[HISS] rhombohedral ScBiFe2O6 (R3), alternating spin-up and spin-down (0001) planes: magnetic moment = 0.00 μB per atom